We ran DFT (r2SCAN) on a (110)-oriented surface of LaAgInGa (F-43m) (thickness t = 12.6 Å) and found that its work function is 3.8 eV.
We ran hybrid DFT (HSE06) on a (100)-oriented surface of W2RuPt (I4/mmm) (thickness t = 5.8 Å) and found that its work function is 4.7 eV.
When a (100)-oriented surface of CdSn4Te5 (I4/m) (thickness t = 4.9 Å) is calculated with MS1, the work function is 4.2 eV.
We ran DFT (r2SCAN) on a (11-20)-oriented surface of PtPd3 (P-6m2) (thickness t = 6.8 Å) and found that its work function is 4.8 eV.
When the (110) surface of TaAu2Cu (P4/mmm) (8.2 Å film) is calculated with DFT (r2SCAN), the work function is 4.6 eV.
When a (0001)-oriented surface of Ti2W3 (R-3m) (thickness t = 9.1 Å) is calculated with DFT (r2SCAN), the work function is 3.5 eV.
We ran DFT (r2SCAN) on a (101)-oriented surface of Ta4W5 (I4/mmm) (thickness t = 6.1 Å) and found that its work function is 4.1 eV.
We ran DFT-PBEsol on a (001)-oriented surface of CaNi4Ge6 (I-42m) (thickness t = 4.4 Å) and found that its work function is 4.5 eV.
When a (110)-oriented surface of Zr5Ru (P4/mmm) (thickness t = 6.9 Å) is calculated with DFT (r2SCAN), the work function is 3.8 eV.
We ran rVV10 on a (110)-oriented surface of TiRhCoSn (F-43m) (thickness t = 6.5 Å) (remark: not the ground state) and found that its work function is 4.5 eV.
When the (001) surface of HfTaSi (I4/mmm) (7.2 Å film) is calculated with vdW-DF-cx, the work function is 3.5 eV.
When a (110)-oriented surface of BaSrPdAg (F-43m) (thickness t = 10.8 Å) is calculated with DFT (r2SCAN), the work function is 2.1 eV.